{"formula": "Sr2NI", "sg": "R-3m", "xc": "r2SCAN+rVV10 shifted to the HSE06 gap", "no(589 nm)": 2.32, "RI at 589 nm (along c)": 2.39}
{"formula": "Ba1 Co3 O14 P4", "sg": "P2₁/c", "xc": "r2SCAN+U shifted to the HSE06 gap", "index of refraction for b-polarized light (589 nm)": 1.70, "index of refraction at 589 nm along a principal axis tilted 36° from a": 1.71, "n(589 nm) at 13° from c": 1.73}
{"formula": "Bi2 Mo4 O16 Sr1", "sg": "C2/c", "xc": "r2SCAN shifted to the HSE06 gap", "index of refraction for b-polarized light (589 nm)": 2.30, "n(589 nm) at 25° from c": 2.31, "index of refraction at 589 nm along a principal axis tilted 26° from a": 2.35}
{"formula": "Bi2 O6 Ti1 Zn1", "sg": "I4mm", "xc": "r2SCAN shifted to the HSE06 gap+SOC", "no(589 nm)": 2.57, "RI at 589 nm (along c)": 2.37}
{"formula": "CH₃ON₅", "sg": "Cc", "xc": "r2SCAN+rVV10 shifted to the HSE06 gap", "index of refraction for b-polarized light (589 nm)": 1.58, "index of refraction at 589 nm along a principal axis tilted 26° from a": 1.81, "n(589 nm) at 51° from c": 1.93}
{"formula": "CuCrTiS4", "sg": "P2", "xc": "r2SCAN shifted to the HSE06 gap", "index of refraction at 589 nm along a principal axis tilted 28° from a": 3.32, "n(589 nm) at 34° from c": 3.77, "index of refraction for b-polarized light (589 nm)": 4.28}
{"formula": "Cl3 P1 Zn3", "sg": "Pm", "xc": "r2SCAN+rVV10 shifted to the HSE06 gap", "n(589 nm) at 27° from c": 2.08, "index of refraction at 589 nm along a principal axis tilted 26° from a": 2.10, "index of refraction for b-polarized light (589 nm)": 2.13}
{"formula": "Br6 O10 Pb13", "sg": "C2/c", "xc": "r2SCAN shifted to the HSE06 gap", "index of refraction for b-polarized light (589 nm)": 2.33, "index of refraction at 589 nm along a principal axis tilted 48° from a": 2.34, "n(589 nm) at 40° from c": 2.37}